Q: What does a mean-field microkinetic model on optB88-vdW//rev-vdW-DF2 (worse than guessing on published processes) give for thermal ALD of HfSi with HfBr₄ precursor followed by Si₃H₈ co-reactant on HfSi(210) (Si termination, cell with b < c < a) (doses: 10 Pa for 2 s then 100 Pa for 10 s, with 5 s purges) (remark: this model missed its lab check; some by-products' volatility is assumed; no growth of HfSi; that may be false, as this functional puts deposition too far uphill)?
A: The net Hf growth per cycle (100 °C) is 0.00 atoms/nm², the net Si growth per cycle (100 °C) is 0.00 atoms/nm², the net Hf growth per cycle (200 °C) is 0.00 atoms/nm², the net Si growth per cycle (200 °C) is 0.00 atoms/nm², the net Hf growth per cycle (300 °C) is 0.00 atoms/nm² and the net Si growth per cycle (300 °C) is 0.00 atoms/nm².